First-principles data

1T-hafnium disulfide [P-3m1] was studied in r²SCAN+rVV10, where its lattice constant a equals 3.630 Å and its lattice constant c equals 5.880 Å. When it is measured, a = 3.635 Å (CdI2 type).
Cs2TiClBr5 [I4mm] was studied in HSE06 hybrid DFT, where its lattice constant a equals 7.720 Å, its lattice constant c equals 10.92 Å, its density equals 3.819 g/cm³, its mean distance to the nearest neighbour equals 2.772 Å and its shortest distance between two atoms equals 2.318 Å.
An Al substitutional on Co in Hf-Rh-Co compound Hf3RhCo2 [P4/mmm] (1 out of 8) was studied in DFT (PBEsol), where its lattice constant a equals 3.147 Å, its lattice constant c equals 9.684 Å, its mean distance from the doped site to its 8 nearest neighbours equals 2.774 Å and its change in volume per atom equals 1.915 %.
1T-TiSe2 [P-3m1] was studied in rVV10, where its lattice constant a equals 3.581 Å and its lattice constant c equals 6.061 Å. In experiments on it, a = 3.54, c = 6.01 Å (1T).
ZnPb4Se4Te [I4mm] was studied in r2SCAN meta-GGA, where its lattice constant a equals 4.408 Å, its lattice constant c equals 30.14 Å, its density equals 7.585 g/cm³, its mean distance to the nearest neighbour equals 2.763 Å and its mean distance from Zn to its 6 nearest neighbours equals 2.933 Å.
Within r2SCAN meta-GGA, a Sn substitutional on Ge (next to 6 Cu and 3 Rh) in copper rhodium germanide CuRhGe [P-62m] (1 out of 9) is found to have a lattice constant a of 6.642 Å, a mean distance from the doped site to its 9 nearest neighbours of 2.659 Å and a change in volume per atom of 1.711 %.
Within r2SCAN meta-GGA, the Ta-Mn-Co compound TaMnCo2 [Fm-3m] is found to have a lattice constant a of 5.950 Å, a density of 11.15 g/cm³, a mean distance to the nearest neighbour of 2.577 Å and a mean distance from Ta to its 8 nearest neighbours of 2.577 Å.
Within r2SCAN meta-GGA, a Ga substitutional on Zn in Pt-Cu-Zn compound Pt2CuZn [P4/mmm] (1 out of 8) is found to have a lattice constant a of 3.963 Å, a lattice constant c of 3.519 Å, a mean distance from the doped site to its 12 nearest neighbours of 2.701 Å and a change in volume per atom of 0.176 %.